Simulation summary

formula, symmetry, case, theory, result
beta-InSe, -, "biaxial ε∥ = +0.8%, (0001) plane", DFT (LDA), min. optical phonon freq. at Γ (imag. as negative) 17.77 cm-1
Zr3CN, R3c, "+2% biaxial strain in the (10-10) plane, other dimensions held", DFT (PBE), average nearest-neighbor distance ⟨dNN⟩ 2.313 Å; distance from carbon to the closest atom in its first coordination shell 2.329 Å; distance from carbon to the furthest atom in its first coordination sphere 2.377 Å